Simulation summary

clean c-TaN(100) substrate, distorted, after Cl2 adsorption (coverage 0.65 per nm², reacted: split into 2 × Cl (on Ta), 1 Cl-Cl bond opened) was studied in RPBE (remark: the thin slab distorts; the surface is metastable, as it has a lower form), where its shortest interfacial Cl-Ta bond, adsorbate Cl to substrate Ta equals 2.38 Å.